First-principles data

Calculations on a manganese atom occupying a silicon lattice site in zinc-blende GeSi (ordered model, neutral, 3 unpaired electrons) with DFT-r2SCAN (remark: rough, as its electronic state depends on the k-points) yield a distance from Mn to Ge (the nearest Ge) of 2.43 Å and a distance from Mn to Ge (the 2nd to 4th nearest Ge) of 2.46 Å.